Computed values

r2SCAN+rVV10 run on SiPh(OMe)3 adsorbed on α-cristobalite SiO2(101) with 4.9 single silanols per nm², coverage 0.61 × 10¹⁴ cm⁻², molecular state finished: length of the shortest O-H···O H-bond, measured from the surface H atom to the acceptor = 1.73 Å, largest C-O bond length change upon adsorption = 0.018 Å, largest Si-O bond length change upon adsorption = 0.010 Å